First-principles data

crystal; space group; system; theory; result
SrGeV2O8; C2/m; (110) face, 9.2 Å thick film; SCAN+rVV10; conduction band minimum below the vacuum level 5.53 eV
LaAg2Zn2; I4/mmm; (100) face, 4.3 Å thick film; GGA-PBEsol; surface energy per unit area 1.04 J m-2